{"formula": "Ru(0001) (clean surface)", "case": "(cyclopentadienyl)tris(dimethylamido)hafnium adsorbed on a full inhibitor layer of diethyl sulfide (bound by Et2S → C2H5S* + C2H5*; 2.5 per nm²), less one molecule per cell,, 1.57 nm² surface unit cell", "xc": "r2SCAN+rVV10", "shortest carbon–ruthenium distance, from the molecule to the surface [Å]": 2.19, "z-position of the precursor Hf relative to the top heavy atom of the undisturbed layer [Å]": 0.3, "Bader charge of the adsorbate [e]": -0.25}